r²SCAN+rVV10 gives TiCs2S3 (space group Cmcm) a theoretical density of 3.70 g/cm3, an E_compound − E_competing phases of -78 meV per atom and a cohesive energy per atom of 4.28 eV atom⁻¹.
DFT-r2SCAN predicts that LaNiGe (space group I41md) has a theoretical density of 7.08 g/cm3, an E_compound − E_competing phases of -32 meV per atom, a cohesive energy per atom of 4.92 eV atom⁻¹ and a density of states at the Fermi level of 0.75 per eV per atom.
r²SCAN+rVV10 gives KIBr2Cl2 (space group Fmmm) a theoretical density of 3.28 g/cm3, an E_compound − E_competing phases of 8 meV per atom and a cohesive energy per atom of 2.20 eV atom⁻¹.
DFT-r2SCAN predicts that Ti4Nd4O9Se5 (space group Amm2) has a theoretical density of 5.68 g/cm3.